First-principles data

Calculations on PbCoSiO₄ (No. 4) with r²SCAN+U yield a G-modulus of 27 GPa and an E of 69 GPa.
Calculations on Na₂BaO (No. 139) with r²SCAN yield a mean atomic volume of 29.0 Å³ per atom.
Calculations on BeF₂ (No. 36) with r²SCAN+rVV10 yield a volumetric mass density of 2.57 g/cm³ and a cohesive energy Ec of 5.37 eV/atom. Experiment gives BeF2 (amorphous, glass) a density of 1.99 g/cm³. Experiment gives BeF2 (phase not stated) a cohesive energy of 1502 kJ/mol, or 5.189 eV per atom (atomization energy of the solid, per formula unit).
Calculations on LaTa₂O₅N (No. 123) with r²SCAN yield a computed Eg^dir of 1.81 eV.
With r²SCAN+DMFT at 600 K with a fixed double counting, paramagnetic, with an assumed rate for phonons, we obtain for Mg2MnPd3Te3 (Imm2) (double counting: fixed, bands: r2scan, kelvin: 600) (remark: with mostly assumed scattering) a DMFT resistivity at 600 K of 4237 μΩ-cm and a DMFT Seebeck coefficient at 600 K of 34 μV/K.
With Boltzmann equation in PET-MAD, on a structure that the potential relaxed and DFT didn't, we obtain for ZnBe₄Te₅ (No. 160) (temperature: 300) a κC/(κP + κC) at 300 K (phonon BTE, ML potential) of 0.38 %, a 4ph share of the total scattering rate of heat-carrying phonons at 300 K (phonon BTE with an ML potential) of 10.9 %, a phonon mean-free-path at a normalised accumulated thermal conductivity of 0.5 at 300 K (Peierls–Boltzmann equation, ML interatomic potential) of 157.4 nm, a lattice contribution to the a-axis thermal conductivity at 300 K (MLFF + BTE) of 33.44 W/(m·K), a κ_lat along the b axis at 300 K from the phonon Boltzmann equation with a machine-learned potential of 33.44 W/(m·K) and a c-axis κ_lat at 300 K from Boltzmann transport with a machine-learned force field of 19.19 W/(m·K).
Calculations on LuAg₃Te₃ (No. 162) with r²SCAN+rVV10 yield a mean atomic volume of 26.8 Å³ per atom.
With GGA-PBEsol, we obtain for SiO₂ (No. 155) a volumetric mass density of 2.06 g/cm³ and an energy relative to competing phases of 26 meV/atom. In experiments on SiO2 (amorphous, fused quartz glass), the density is 2.2 g/cm³ (293 K).